Simulation summary

* amorphous InGaZnO4 (cooled at 3 K/ps), In atom (bonded to 4 O and 1 H; to 5 O without the defect; 2.27 Å from the defect) at an O vacancy holding two H (charge +2; as one H on metal and a hydroxyl; the missing O was bonded to 2 In, 1 Ga and 1 Zn; nearest metals Ga at 1.9 Å, Zn at 2.1 Å, In at 2.3 Å, In at 2.5 Å and Zn at 3.3 Å): LAK on r2SCAN geometries (remark: such values missed their lab check, which had only other elements; a learned potential made the glass) ¹¹⁵In NQCC (C_Q) 317 MHz